When Cs2HLiSe (Amm2, #38) is calculated with r2SCAN+rVV10 shifted to the HSE06 gap, the long-wavelength refractive index is 1.87, the high-frequency dielectric constant is 3.48, the index of refraction at 589 nm is 1.94, the long-wavelength Δn is 0.036, the Δn at 589 nm is 0.045 and the Abbe number (νd) is 15.